Relaxed structures from a DFT study of these cases:
- bis(cyclopentadienyl)ruthenium adsorbed on W(110), with half a layer of O in threefold hollows (2×1)
- the reaction RuCp2 → C10H9Ru* + H* (by C-H scission, with the H going to the surface's O; RuCp2 = bis(cyclopentadienyl)ruthenium) on W(110), with half a layer of O in threefold hollows (2×1)
- the reaction RuCp2 → C10H9Ru* + H* (by C-H scission, on the surface's metal atoms; RuCp2 = bis(cyclopentadienyl)ruthenium) on W(110), with half a layer of O in threefold hollows (2×1)
- the reaction RuCp2 → Ru(C5H5)* + C5H5* (RuCp2 = bis(cyclopentadienyl)ruthenium) on W(110), with half a layer of O in threefold hollows (2×1)

They can include metastable forms and reference structures, such as a clean host or a free molecule. Learned potentials proposed many of the starting structures, and made any amorphous part.

A slab (C10H10O8RuW64), relaxed in r2SCAN+rVV10 with the first 32 atoms held:
93
Lattice="10.9511 0 0 -3.6504 10.3248 0 0 0 27.5" pbc="T T F"
W 0.913 1.291 6
W 3.65 1.291 6
W 6.388 1.291 6
W 9.126 1.291 6
W 0 3.872 6
W 2.738 3.872 6
W 5.476 3.872 6
W 8.213 3.872 6
W -0.913 6.453 6
W 1.825 6.453 6
W 4.563 6.453 6
W 7.301 6.453 6
W -1.825 9.034 6
W 0.913 9.034 6
W 3.65 9.034 6
W 6.388 9.034 6
W 0 0 8.235
W 2.738 0 8.235
W 5.476 0 8.235
W 8.213 0 8.235
W -0.913 2.581 8.235
W 1.825 2.581 8.235
W 4.563 2.581 8.235
W 7.301 2.581 8.235
W -1.825 5.162 8.235
W 0.913 5.162 8.235
W 3.65 5.162 8.235
W 6.388 5.162 8.235
W -2.738 7.744 8.235
W 0 7.744 8.235
W 2.738 7.744 8.235
W 5.476 7.744 8.235
W 0.904 1.3 10.498
W 3.634 1.305 10.458
W 6.379 1.3 10.499
W 9.108 1.302 10.46
W -0.011 3.881 10.5
W 2.719 3.882 10.459
W 5.468 3.882 10.5
W 8.195 3.883 10.461
W -0.924 6.464 10.501
W 1.807 6.463 10.458
W 4.556 6.463 10.498
W 7.284 6.467 10.466
W -1.835 9.043 10.503
W 0.895 9.046 10.459
W 3.643 9.043 10.498
W 6.372 9.044 10.464
W 5.381 0.085 12.66
W 10.853 0.088 12.658
W 1.84 2.557 12.716
W 7.317 2.557 12.717
W 4.464 2.665 12.662
W 9.941 2.664 12.668
W 0.929 5.135 12.715
W 6.403 5.138 12.718
W 3.545 5.239 12.656
W 9.029 5.241 12.659
W 0.021 7.719 12.709
W 5.487 7.719 12.721
W 2.635 7.828 12.659
W 8.11 7.82 12.687
W -0.893 10.304 12.711
W 4.58 10.301 12.715
O 4.97 6.066 13.841
O 1.339 0.902 13.861
O 6.814 0.907 13.86
O 0.422 3.486 13.863
O 5.898 3.488 13.86
O -0.481 6.066 13.86
O -1.367 8.668 13.856
O 4.067 8.652 13.856
H -1.914 6.762 15.612
H 7.716 9.121 15.659
C 7.996 6.9 15.859
C 7.288 8.153 15.874
C 7.083 5.878 16.278
C 5.95 7.896 16.32
H 7.303 4.824 16.357
H 5.166 8.629 16.422
C 5.827 6.495 16.562
H 4.93 5.984 16.873
Ru 7.342 7.32 17.892
H -0.923 7.153 19.032
H -2.126 9.566 19.028
C -1.948 7.351 19.304
C -2.585 8.629 19.302
C 8.044 6.381 19.725
C 7.013 8.45 19.723
H 8.217 5.321 19.829
H 6.272 9.227 19.827
C 6.813 7.059 19.985
H 5.896 6.603 20.323

A slab (C10H10O8RuW64), relaxed in r2SCAN+rVV10 with the first 32 atoms held:
93
Lattice="10.9511 0 0 -3.6504 10.3248 0 0 0 27.5" pbc="T T F"
W 0.913 1.291 6
W 3.65 1.291 6
W 6.388 1.291 6
W 9.126 1.291 6
W 0 3.872 6
W 2.738 3.872 6
W 5.476 3.872 6
W 8.213 3.872 6
W -0.913 6.453 6
W 1.825 6.453 6
W 4.563 6.453 6
W 7.301 6.453 6
W -1.825 9.034 6
W 0.913 9.034 6
W 3.65 9.034 6
W 6.388 9.034 6
W 0 0 8.235
W 2.738 0 8.235
W 5.476 0 8.235
W 8.213 0 8.235
W -0.913 2.581 8.235
W 1.825 2.581 8.235
W 4.563 2.581 8.235
W 7.301 2.581 8.235
W -1.825 5.162 8.235
W 0.913 5.162 8.235
W 3.65 5.162 8.235
W 6.388 5.162 8.235
W -2.738 7.744 8.235
W 0 7.744 8.235
W 2.738 7.744 8.235
W 5.476 7.744 8.235
W 0.901 1.302 10.501
W 3.632 1.3 10.458
W 6.381 1.301 10.498
W 9.108 1.304 10.466
W -0.01 3.881 10.503
W 2.72 3.883 10.459
W 5.468 3.881 10.497
W 8.198 3.882 10.464
W -0.921 6.463 10.498
W 1.809 6.467 10.458
W 4.554 6.463 10.499
W 7.283 6.465 10.46
W -1.836 9.044 10.5
W 0.893 9.045 10.458
W 3.643 9.045 10.5
W 6.37 9.045 10.461
W 5.37 0.076 12.656
W 10.854 0.079 12.659
W 1.845 2.556 12.71
W 7.311 2.557 12.721
W 4.459 2.666 12.659
W 9.935 2.657 12.687
W 0.932 5.142 12.711
W 6.405 5.139 12.715
W 3.556 5.248 12.659
W 9.028 5.25 12.657
W 0.014 7.718 12.716
W 5.491 7.72 12.717
W 2.638 7.828 12.662
W 8.116 7.826 12.668
W -0.897 10.298 12.715
W 4.577 10.301 12.717
O 6.795 0.903 13.842
O 1.343 0.903 13.861
O 0.457 3.506 13.857
O 5.891 3.489 13.856
O -0.487 6.065 13.861
O 4.988 6.07 13.86
O -1.403 8.648 13.862
O 4.073 8.651 13.86
H -0.095 1.597 15.614
H 9.527 3.953 15.646
C 9.815 1.734 15.86
C 9.103 2.985 15.868
C 8.905 0.713 16.286
C 7.766 2.726 16.316
H 6.979 3.458 16.413
H 5.477 9.985 16.373
C 7.647 1.327 16.567
H 6.752 0.816 16.884
Ru 9.162 2.165 17.89
H 0.92 2.287 18.979
H -0.558 4.539 19.062
C -0.116 2.354 19.273
C -0.898 3.548 19.319
C 10.006 1.266 19.683
H 10.305 0.233 19.755
C 8.739 3.199 19.757
H 7.914 3.88 19.895
C 8.71 1.788 19.983
H 7.859 1.217 20.321

A slab (C10H10O8RuW64), relaxed in r2SCAN+rVV10 with the first 32 atoms held:
93
Lattice="10.9511 0 0 -3.6504 10.3248 0 0 0 27.5" pbc="T T F"
W 0.913 1.291 6
W 3.65 1.291 6
W 6.388 1.291 6
W 9.126 1.291 6
W 0 3.872 6
W 2.738 3.872 6
W 5.476 3.872 6
W 8.213 3.872 6
W -0.913 6.453 6
W 1.825 6.453 6
W 4.563 6.453 6
W 7.301 6.453 6
W -1.825 9.034 6
W 0.913 9.034 6
W 3.65 9.034 6
W 6.388 9.034 6
W 0 0 8.235
W 2.738 0 8.235
W 5.476 0 8.235
W 8.213 0 8.235
W -0.913 2.581 8.235
W 1.825 2.581 8.235
W 4.563 2.581 8.235
W 7.301 2.581 8.235
W -1.825 5.162 8.235
W 0.913 5.162 8.235
W 3.65 5.162 8.235
W 6.388 5.162 8.235
W -2.738 7.744 8.235
W 0 7.744 8.235
W 2.738 7.744 8.235
W 5.476 7.744 8.235
W 0.902 1.301 10.5
W 3.631 1.303 10.459
W 6.379 1.3 10.498
W 9.108 1.301 10.46
W -0.011 3.883 10.501
W 2.719 3.883 10.46
W 5.467 3.882 10.499
W 8.196 3.883 10.462
W -0.924 6.463 10.501
W 1.807 6.464 10.459
W 4.555 6.462 10.498
W 7.284 6.464 10.464
W -1.835 9.044 10.501
W 0.896 9.048 10.459
W 3.641 9.044 10.499
W 6.371 9.045 10.461
W 5.378 0.086 12.662
W 10.853 0.084 12.666
W 1.838 2.557 12.718
W 7.314 2.555 12.712
W 4.46 2.661 12.661
W 9.94 2.663 12.663
W 0.931 5.136 12.713
W 6.402 5.14 12.718
W 3.548 5.247 12.662
W 9.025 5.24 12.674
W 0.019 7.724 12.709
W 5.49 7.719 12.715
W 2.641 7.828 12.66
W 8.114 7.828 12.668
W -0.897 10.305 12.714
W 4.58 10.3 12.716
O -0.477 6.082 13.842
O 1.335 0.907 13.862
O 6.814 0.907 13.859
O 0.419 3.491 13.863
O 5.893 3.477 13.856
O 4.982 6.071 13.86
O 4.074 8.65 13.859
O -1.393 8.658 13.855
H 6.499 5.101 15.6
C 7.495 5.412 15.872
H 7.314 7.646 16.013
H 8.597 3.465 16.075
C 7.92 6.759 16.126
C 8.601 4.542 16.157
C -1.253 5.351 16.582
C -1.671 6.716 16.558
H -0.268 4.995 16.839
H -1.059 7.572 16.796
Ru 8.043 5.613 17.973
H 5.413 4.833 18.983
C 6.393 5.136 19.318
H 6.22 7.366 19.436
H 7.486 3.191 19.509
C 7.491 4.266 19.595
C 6.82 6.478 19.557
C 8.599 5.071 20.005
C 8.184 6.438 19.981
H -2.159 7.29 20.24
H -1.375 4.709 20.286

A slab (C10H10O8RuW64), relaxed in r2SCAN+rVV10 with the first 32 atoms held:
93
Lattice="10.9511 0 0 -3.6504 10.3248 0 0 0 27.5" pbc="T T F"
W 0.913 1.291 6
W 3.65 1.291 6
W 6.388 1.291 6
W 9.126 1.291 6
W 0 3.872 6
W 2.738 3.872 6
W 5.476 3.872 6
W 8.213 3.872 6
W -0.913 6.453 6
W 1.825 6.453 6
W 4.563 6.453 6
W 7.301 6.453 6
W -1.825 9.034 6
W 0.913 9.034 6
W 3.65 9.034 6
W 6.388 9.034 6
W 0 0 8.235
W 2.738 0 8.235
W 5.476 0 8.235
W 8.213 0 8.235
W -0.913 2.581 8.235
W 1.825 2.581 8.235
W 4.563 2.581 8.235
W 7.301 2.581 8.235
W -1.825 5.162 8.235
W 0.913 5.162 8.235
W 3.65 5.162 8.235
W 6.388 5.162 8.235
W -2.738 7.744 8.235
W 0 7.744 8.235
W 2.738 7.744 8.235
W 5.476 7.744 8.235
W 0.904 1.301 10.498
W 3.633 1.305 10.458
W 6.379 1.3 10.499
W 9.108 1.302 10.46
W -0.011 3.881 10.5
W 2.719 3.882 10.459
W 5.468 3.882 10.5
W 8.195 3.883 10.461
W -0.924 6.465 10.501
W 1.807 6.463 10.458
W 4.556 6.463 10.498
W 7.283 6.467 10.466
W -1.836 9.043 10.503
W 0.895 9.046 10.459
W 3.642 9.043 10.498
W 6.372 9.045 10.464
W 5.381 0.085 12.659
W 10.852 0.088 12.657
W 1.839 2.556 12.716
W 7.316 2.557 12.717
W 4.463 2.665 12.662
W 9.941 2.664 12.668
W 0.928 5.135 12.715
W 6.402 5.138 12.717
W 3.545 5.239 12.657
W 9.028 5.242 12.659
W 0.02 7.719 12.709
W 5.486 7.719 12.72
W 2.634 7.828 12.659
W 8.109 7.82 12.687
W -0.894 10.304 12.711
W 4.579 10.301 12.715
O 4.97 6.066 13.842
O 1.338 0.902 13.861
O 6.812 0.907 13.86
O 0.421 3.486 13.863
O 5.898 3.488 13.86
O -0.482 6.066 13.861
O -1.367 8.668 13.856
O 4.066 8.652 13.856
H -1.935 6.763 15.613
H -3.218 9.144 15.636
C 7.978 6.92 15.858
C 7.29 8.185 15.861
C 7.049 5.919 16.291
C 5.949 7.954 16.311
H 7.252 4.862 16.381
H 5.177 8.702 16.407
C 5.804 6.559 16.569
H 4.899 6.067 16.889
Ru 7.335 7.375 17.887
H -0.928 7.205 19.02
H -2.116 9.625 18.992
C -1.951 7.412 19.293
C -2.58 8.694 19.279
C 8.037 6.453 19.729
C 7.018 8.528 19.706
H 8.204 5.393 19.845
H 6.283 9.311 19.804
C 6.811 7.142 19.985
H 5.892 6.695 20.331

A slab (C10H10O8RuW64), relaxed in r2SCAN+rVV10 with the first 32 atoms held:
93
Lattice="10.9511 0 0 -3.6504 10.3248 0 0 0 27.5" pbc="T T F"
W 0.913 1.291 6
W 3.65 1.291 6
W 6.388 1.291 6
W 9.126 1.291 6
W 0 3.872 6
W 2.738 3.872 6
W 5.476 3.872 6
W 8.213 3.872 6
W -0.913 6.453 6
W 1.825 6.453 6
W 4.563 6.453 6
W 7.301 6.453 6
W -1.825 9.034 6
W 0.913 9.034 6
W 3.65 9.034 6
W 6.388 9.034 6
W 0 0 8.235
W 2.738 0 8.235
W 5.476 0 8.235
W 8.213 0 8.235
W -0.913 2.581 8.235
W 1.825 2.581 8.235
W 4.563 2.581 8.235
W 7.301 2.581 8.235
W -1.825 5.162 8.235
W 0.913 5.162 8.235
W 3.65 5.162 8.235
W 6.388 5.162 8.235
W -2.738 7.744 8.235
W 0 7.744 8.235
W 2.738 7.744 8.235
W 5.476 7.744 8.235
W 0.905 1.301 10.5
W 3.632 1.302 10.461
W 6.377 1.3 10.501
W 9.107 1.301 10.459
W -0.007 3.882 10.498
W 2.72 3.886 10.466
W 5.464 3.883 10.501
W 8.195 3.881 10.458
W -0.921 6.462 10.497
W 1.809 6.463 10.463
W 4.552 6.462 10.503
W 7.283 6.465 10.459
W -1.835 9.044 10.499
W 0.895 9.046 10.46
W 3.641 9.044 10.499
W 6.371 9.049 10.458
W 5.377 0.083 12.668
W 10.851 0.084 12.662
W 1.839 2.557 12.718
W 7.316 2.554 12.716
W 4.466 2.66 12.659
W 9.933 2.658 12.657
W 0.922 5.139 12.72
W 6.408 5.137 12.709
W 3.546 5.24 12.687
W 9.022 5.247 12.659
W 0.016 7.721 12.715
W 5.495 7.723 12.71
W 2.639 7.831 12.657
W 8.118 7.829 12.659
W -0.897 10.301 12.717
W 4.577 10.3 12.717
O 0.407 3.486 13.843
O 1.335 0.908 13.86
O 6.809 0.905 13.863
O 5.904 3.485 13.861
O -0.497 6.071 13.855
O 5.022 6.087 13.856
O 4.076 8.646 13.861
O -1.401 8.651 13.86
H 4.419 4.167 15.625
H 3.221 6.592 15.634
C 3.385 4.362 15.867
C 2.744 5.651 15.862
C 2.421 3.397 16.304
C 1.394 5.47 16.309
H 2.586 2.334 16.399
H 0.649 6.245 16.399
C 1.198 4.082 16.574
H 0.275 3.625 16.893
Ru 2.753 4.852 17.893
H 4.521 6.92 18.956
H 5.375 4.366 19.087
C 4.385 4.717 19.332
C 3.932 6.07 19.264
C 2.562 6.099 19.667
H 1.936 6.975 19.723
C 3.295 3.909 19.778
H 3.318 2.841 19.932
C 2.168 4.763 19.986
H 1.192 4.454 20.326

A slab (C10H10O8RuW64), relaxed in r2SCAN+rVV10 with the first 32 atoms held:
93
Lattice="10.9511 0 0 -3.6504 10.3248 0 0 0 27.5" pbc="T T F"
W 0.913 1.291 6
W 3.65 1.291 6
W 6.388 1.291 6
W 9.126 1.291 6
W 0 3.872 6
W 2.738 3.872 6
W 5.476 3.872 6
W 8.213 3.872 6
W -0.913 6.453 6
W 1.825 6.453 6
W 4.563 6.453 6
W 7.301 6.453 6
W -1.825 9.034 6
W 0.913 9.034 6
W 3.65 9.034 6
W 6.388 9.034 6
W 0 0 8.235
W 2.738 0 8.235
W 5.476 0 8.235
W 8.213 0 8.235
W -0.913 2.581 8.235
W 1.825 2.581 8.235
W 4.563 2.581 8.235
W 7.301 2.581 8.235
W -1.825 5.162 8.235
W 0.913 5.162 8.235
W 3.65 5.162 8.235
W 6.388 5.162 8.235
W -2.738 7.744 8.235
W 0 7.744 8.235
W 2.738 7.744 8.235
W 5.476 7.744 8.235
W 0.9 1.302 10.501
W 3.632 1.301 10.458
W 6.381 1.3 10.498
W 9.108 1.304 10.466
W -0.01 3.88 10.503
W 2.72 3.883 10.459
W 5.468 3.881 10.498
W 8.197 3.882 10.464
W -0.922 6.463 10.498
W 1.808 6.467 10.458
W 4.554 6.462 10.499
W 7.283 6.464 10.46
W -1.837 9.044 10.5
W 0.893 9.044 10.458
W 3.642 9.044 10.5
W 6.369 9.045 10.462
W 5.369 0.075 12.655
W 10.854 0.08 12.66
W 1.845 2.557 12.71
W 7.312 2.556 12.721
W 4.46 2.667 12.66
W 9.935 2.658 12.687
W 0.932 5.143 12.711
W 6.406 5.139 12.716
W 3.556 5.246 12.66
W 9.028 5.25 12.658
W 0.012 7.719 12.716
W 5.49 7.719 12.716
W 2.637 7.828 12.662
W 8.115 7.826 12.668
W -0.897 10.298 12.715
W 4.577 10.3 12.718
O 6.792 0.901 13.84
O 1.347 0.904 13.86
O 0.455 3.508 13.857
O 5.894 3.488 13.858
O -0.488 6.066 13.86
O 4.987 6.069 13.86
O -1.405 8.649 13.863
O 4.072 8.65 13.859
H 0.01 1.683 15.619
H 9.415 3.9 15.697
C 9.911 1.714 15.859
C 9.083 2.89 15.891
C 9.1 0.598 16.244
C 7.774 2.493 16.319
H 5.775 9.894 16.304
H 6.92 3.143 16.426
C 7.787 1.082 16.53
H 6.942 0.478 16.821
Ru 9.203 2.023 17.893
H 0.932 2.253 19.036
H -0.65 4.435 19.115
C -0.111 2.27 19.312
C -0.948 3.427 19.356
C 10.054 1.141 19.694
H 10.398 0.121 19.757
C 8.698 3.013 19.765
H 7.841 3.654 19.894
C 8.73 1.6 19.975
H 7.9 0.986 20.291

A slab (C10H10O8RuW64), relaxed in r2SCAN+rVV10 with the first 32 atoms held:
93
Lattice="10.9511 0 0 -3.6504 10.3248 0 0 0 27.5" pbc="T T F"
W 0.913 1.291 6
W 3.65 1.291 6
W 6.388 1.291 6
W 9.126 1.291 6
W 0 3.872 6
W 2.738 3.872 6
W 5.476 3.872 6
W 8.213 3.872 6
W -0.913 6.453 6
W 1.825 6.453 6
W 4.563 6.453 6
W 7.301 6.453 6
W -1.825 9.034 6
W 0.913 9.034 6
W 3.65 9.034 6
W 6.388 9.034 6
W 0 0 8.235
W 2.738 0 8.235
W 5.476 0 8.235
W 8.213 0 8.235
W -0.913 2.581 8.235
W 1.825 2.581 8.235
W 4.563 2.581 8.235
W 7.301 2.581 8.235
W -1.825 5.162 8.235
W 0.913 5.162 8.235
W 3.65 5.162 8.235
W 6.388 5.162 8.235
W -2.738 7.744 8.235
W 0 7.744 8.235
W 2.738 7.744 8.235
W 5.476 7.744 8.235
W 3.634 1.295 10.449
W 1.812 6.475 10.432
W 7.291 6.466 10.45
W 0.89 9.041 10.441
W 0.891 1.305 10.527
W 6.386 1.301 10.498
W 9.115 1.295 10.498
W 0.001 3.886 10.49
W 2.728 3.883 10.452
W 5.466 3.886 10.496
W 8.214 3.87 10.464
W -0.919 6.465 10.487
W 4.566 6.473 10.484
W 3.642 9.041 10.492
W -1.852 9.051 10.508
W 6.368 9.052 10.486
W 5.354 0.07 12.631
W 3.549 5.245 12.649
W 9.043 5.233 12.649
W 2.639 7.817 12.628
W 7.31 2.545 12.721
W 1.83 2.56 12.699
W 4.443 2.65 12.678
W 6.439 5.145 12.677
W 0.93 5.159 12.66
W 0.01 7.721 12.7
W 5.47 7.677 12.712
W 8.111 7.819 12.673
W -0.891 10.293 12.695
W 10.841 0.043 12.763
W 9.914 2.628 12.785
W 4.56 10.274 12.771
O 6.723 0.886 13.83
O -0.481 6.069 13.844
O 1.439 0.893 13.887
O 5.97 3.51 13.907
O 0.568 3.613 13.865
O 5.049 5.972 13.948
O -1.412 8.639 13.861
O 4.051 8.557 13.874
C 9.686 0.337 15.049
C 10.084 1.744 14.973
Ru 4.272 4.193 14.973
H 6.754 9.841 15.126
H 0.154 2.019 15.168
C 9.008 2.496 15.547
C 8.45 0.299 15.745
H 2.231 2.207 15.692
H 9.016 3.568 15.686
H 1.54 4.825 15.877
C 8.049 1.605 16.037
H 4.245 9.727 15.976
C 2.83 3.007 16.098
C 2.468 4.384 16.205
H 7.116 1.88 16.506
H 4.685 1.92 16.692
C 4.14 2.852 16.65
C 3.555 5.061 16.836
H 3.606 6.128 17.001
C 4.581 4.123 17.151
H 5.513 4.333 17.653

A slab (C10H10O8RuW64), relaxed in r2SCAN+rVV10 with the first 32 atoms held:
93
Lattice="10.9511 0 0 -3.6504 10.3248 0 0 0 27.5" pbc="T T F"
W 0.913 1.291 6
W 3.65 1.291 6
W 6.388 1.291 6
W 9.126 1.291 6
W 0 3.872 6
W 2.738 3.872 6
W 5.476 3.872 6
W 8.213 3.872 6
W -0.913 6.453 6
W 1.825 6.453 6
W 4.563 6.453 6
W 7.301 6.453 6
W -1.825 9.034 6
W 0.913 9.034 6
W 3.65 9.034 6
W 6.388 9.034 6
W 0 0 8.235
W 2.738 0 8.235
W 5.476 0 8.235
W 8.213 0 8.235
W -0.913 2.581 8.235
W 1.825 2.581 8.235
W 4.563 2.581 8.235
W 7.301 2.581 8.235
W -1.825 5.162 8.235
W 0.913 5.162 8.235
W 3.65 5.162 8.235
W 6.388 5.162 8.235
W -2.738 7.744 8.235
W 0 7.744 8.235
W 2.738 7.744 8.235
W 5.476 7.744 8.235
W 3.627 1.3 10.449
W 0.901 9.055 10.449
W 0.899 1.3 10.495
W 6.376 1.298 10.49
W 9.107 1.301 10.46
W -0.023 3.897 10.511
W 2.719 3.885 10.455
W 5.463 3.877 10.496
W 8.199 3.884 10.476
W -0.912 6.464 10.512
W 1.809 6.466 10.455
W 4.562 6.456 10.497
W 7.299 6.451 10.485
W -1.836 9.044 10.492
W 3.643 9.042 10.497
W 6.37 9.043 10.454
W 4.446 2.655 12.647
W 8.116 7.846 12.634
W 5.375 0.09 12.655
W 10.851 0.081 12.664
W 7.295 2.54 12.702
W 1.821 2.561 12.707
W 9.925 2.664 12.667
W 0.932 5.137 12.711
W 3.538 5.26 12.659
W 0.018 7.747 12.681
W 5.481 7.718 12.708
W 2.645 7.83 12.659
W -0.903 10.31 12.706
W 4.583 10.298 12.714
W 6.398 5.135 12.756
W 8.975 5.18 12.824
O 1.335 0.909 13.859
O 6.809 0.896 13.857
O 5.845 3.431 13.85
O 0.43 3.487 13.874
O 4.979 6.069 13.87
O -1.358 8.663 13.853
O 4.075 8.652 13.861
O -0.381 6.123 13.997
C 8.015 5.346 14.821
H -0.611 6.091 14.985
H 7.92 7.583 15.237
H 7.753 3.229 15.546
C 7.745 6.567 15.574
C 7.663 4.285 15.748
H 0.865 4.311 16.016
H 0.786 6.997 16.394
C 0.367 4.829 16.822
Ru -1.751 5.46 16.752
C 7.171 6.253 16.837
C 7.122 4.833 16.942
C 0.294 6.25 17.003
H 6.842 6.964 17.58
H 6.759 4.27 17.789
C -0.35 4.212 17.883
H -0.483 3.15 18.021
C -0.468 6.506 18.18
H -0.699 7.478 18.587
C -0.872 5.247 18.72
H -1.47 5.103 19.607

A slab (C10H10O8RuW64), relaxed in r2SCAN+rVV10 with the first 32 atoms held:
93
Lattice="10.9511 0 0 -3.6504 10.3248 0 0 0 27.5" pbc="T T F"
W 0.913 1.291 6
W 3.65 1.291 6
W 6.388 1.291 6
W 9.126 1.291 6
W 0 3.872 6
W 2.738 3.872 6
W 5.475 3.872 6
W 8.213 3.872 6
W -0.913 6.453 6
W 1.825 6.453 6
W 4.563 6.453 6
W 7.301 6.453 6
W -1.825 9.034 6
W 0.913 9.034 6
W 3.65 9.034 6
W 6.388 9.034 6
W 0 0 8.235
W 2.738 0 8.235
W 5.476 0 8.235
W 8.213 0 8.235
W -0.913 2.581 8.235
W 1.825 2.581 8.235
W 4.563 2.581 8.235
W 7.301 2.581 8.235
W -1.825 5.162 8.235
W 0.913 5.162 8.235
W 3.65 5.162 8.235
W 6.388 5.162 8.235
W -2.738 7.744 8.235
W 0 7.744 8.235
W 2.738 7.744 8.235
W 5.475 7.744 8.235
W 9.111 1.306 10.444
W 8.195 3.887 10.44
W 7.282 6.461 10.441
W 6.372 9.04 10.443
W 0.907 1.299 10.484
W 3.653 1.289 10.481
W 6.385 1.306 10.501
W -0.007 3.88 10.49
W 2.719 3.884 10.453
W 5.464 3.886 10.488
W -0.927 6.459 10.486
W 1.806 6.472 10.485
W 4.544 6.467 10.497
W -1.823 9.036 10.499
W 0.91 9.04 10.519
W 3.623 9.058 10.531
W 10.848 0.079 12.628
W 4.467 2.692 12.635
W 9.951 2.663 12.643
W 9.02 5.239 12.625
W 8.108 7.809 12.642
W 1.845 2.541 12.704
W 7.318 2.564 12.674
W 0.928 5.125 12.702
W 6.399 5.142 12.7
W 3.551 5.26 12.661
W 5.497 7.714 12.691
W -0.931 10.264 12.708
W 4.601 10.301 12.689
W 0 7.701 12.775
W 2.646 7.852 12.798
W 5.375 0.061 12.886
O 1.311 0.896 13.837
O 0.429 3.471 13.847
O 5.922 3.499 13.838
O -0.537 5.995 13.848
O 7.012 0.976 13.883
O 4.978 6.06 13.865
O -1.495 8.616 13.883
O 4.224 8.682 13.896
H 4.736 1.289 14.428
Ru 1.283 8.814 14.979
C 4.747 0.616 15.365
H 3.337 6.705 15.41
H 2.475 0.555 15.634
H 0.766 5.873 15.566
C 2.52 7.221 15.892
C 3.434 0.841 16.033
C 1.173 6.771 15.997
H 6.789 1.265 16.107
C 5.732 1.209 16.302
C 2.638 8.433 16.634
C 0.453 7.694 16.8
H 3.536 9.017 16.754
H -0.602 7.65 17.024
C 3.654 1.459 17.224
C 1.352 8.712 17.199
C 5.071 1.693 17.384
H 1.101 9.58 17.785
H 2.89 1.735 17.938
H 5.529 2.179 18.235
